{"compound": "LiCu3O2", "space_group": "P2", "method": "GGA-PBEsol", "conduction-band effective mass [m_0]": 0.89}
{"compound": "trigonal WTi₃SSe₇", "space_group": "P3m1, No. 156", "method": "r²SCAN+D3(BJ)-ATM+SOC", "DOS near E_F (about ±0.4 eV) [states/eV per atom]": 0.339}
{"compound": "tetragonal Sr₂Ga₃Al₅", "space_group": "P-4m2, No. 115", "method": "GGA-PBEsol", "electrical resistivity at 300 K [μΩ cm]": 22.5}
{"compound": "trigonal BaMgHg₂Al₂", "space_group": "P-3m1, No. 164", "method": "PET-MAD-S 1.6 (machine-learned potential)", "G_Hill [GPa]": 15.96, "E_VRH [GPa]": 43.48, "stiffness matrix element C11 [GPa]": 95.97, "stiffness matrix element C12 [GPa]": 47.54, "stiffness matrix element C13 [GPa]": 28.15, "stiffness matrix element C33 [GPa]": 80.88}